Simulation summary

Formula & Space group & Case & Theory & Remark & top zone-centre optical mode [cm-1] \\
\hline
ordered Sb$_2$Se$_{1.5}$Te$_{1.5}$ & C2/m & - & DFT (PBEsol) & without LO-TO splitting & 186 \\
Fe$_2$PtPd & Pmmm & - & SevenNet-0 (machine-learned potential) & without LO-TO splitting & 178 \\
Al$_3$P$_2$As & Imm2 & - & DFT-LDA & without LO-TO splitting & 437 \\
CsLaNF & R3m & - & RPBE & without LO-TO splitting & 398 \\
In2BrI & Amm2 & - & DFT (PBEsol) & without LO-TO splitting & 97 \\
TaW$_2$C$_3$ & P$\bar{6}$m2 & - & PET-OMat-S (machine-learned potential) & without LO-TO splitting & 704 \\
ordered Mg$_{0.5}$Zn$_{0.5}$Br$_2$ & P2/m & - & PBE+D3(BJ) & without LO-TO splitting & 284 \\
CoCuGaAs & Pmn2$_1$ & - & PET-OMat-S (machine-learned potential) & without LO-TO splitting & 270 \\
Fe6Co5Ni & Cmmm & - & EAM (force field) & without LO-TO splitting & 312 \\
MnFeNi & Pmmm & - & MEAM (force field) & without LO-TO splitting & 247 \\
Al$_5$GaN$_6$ & P31m & - & SevenNet-l3i5+D3(BJ) (machine-learned potential) & without LO-TO splitting & 735 \\
Ti2SnN3Br & P4/mmm & - & DFT (PBEsol) & without LO-TO splitting & 522 \\
RhCo & P$\bar{6}$m2 & - & DFT (PBE) & without LO-TO splitting & 258 \\
Ga4AlAs5 & Cm & - & MACE-MPA-0 (machine-learned potential) & without LO-TO splitting & 332 \\
SnSi2CGe2 & Imm2 & - & MACE-MPA-0 (machine-learned potential) & doubtful: it relaxed to a cell whose proportions differ from the given one's by over 8%; without LO-TO splitting & 512 \\
ScZnInO$_4$ & R3m & - & SevenNet-l3i5+D3(BJ) (machine-learned potential) & without LO-TO splitting & 602 \\
Ta2WCN2 & Amm2 & - & DFT (PBEsol) & without LO-TO splitting & 677 \\
TiSiO4 & Cmmm & - & SevenNet-l3i5 (machine-learned potential) & without LO-TO splitting & 794 \\
PbSnSSe & R3m & - & DFT (PBEsol) & without LO-TO splitting & 185 \\
CoNiCuAl$_3$ & Amm2 & - & SevenNet-l3i5 (machine-learned potential) & without LO-TO splitting & 325 \\
CsKSe & F$\bar{4}$3m & - & SevenNet-0 (machine-learned potential) & without LO-TO splitting & 79 \\
CoAg$_2$Cu & Ama2 & - & EAM (force field) & without LO-TO splitting & 215 \\
BP & P6$_3$/mmc & nanosheet, 2 layers & rev-vdW-DF2 & without LO-TO splitting & 960 \\
In2PSb & R3m & - & SevenNet-l3i5 (machine-learned potential) & without LO-TO splitting & 296 \\
TaVH & Cm & - & PET-OMat-S (machine-learned potential) & without LO-TO splitting & 1506 \\
Ni$_2$AuAg & C2/m & - & EAM (force field) & without LO-TO splitting & 221 \\
WCr2Si6 & C222 & - & PET-OMat-S (machine-learned potential) & without LO-TO splitting & 461 \\
Sb$_2$S$_2$BrI & Pmn2$_1$ & - & PET-OMat-S+D3(BJ) (machine-learned potential) & without LO-TO splitting & 314 \\
ordered Ta$_{0.5}$Nb$_{0.5}$P & P$\bar{6}$m2 & - & DFT (PBE) & without LO-TO splitting & 393 \\
TlBiSeTe & R3m & - & DFT (PBEsol) & without LO-TO splitting & 124 \\
CdHg$_2$Zn$_2$Te$_5$ & Cm & - & Stillinger-Weber (force field) & without LO-TO splitting & 265 \\
SnPtS2Se2 & P2/m & - & MACE-MPA-0+D3(BJ) (machine-learned potential) & without LO-TO splitting & 300 \\